monoclinic ZrO2(-111) hydroxylated to 4.5 bridged OH groups/nm², surface Zr atom (bonded to 6 O, and to C of the adsorbate; 1.8 Å below the adsorbate-free surface's top heavy atom) beside reacted CF2 (split into CHFO (with OH from the slab, on Zr) and F (on Zr)), adsorbed at a surface density of 0.75 × 10¹⁴ per cm² by r2SCAN+rVV10 (remark: other products may be lower) -> shortest Zr–O bond length 2.08 Å, d_max(Zr–O) 2.22 Å, Zr–C(ads) bond length 2.49 Å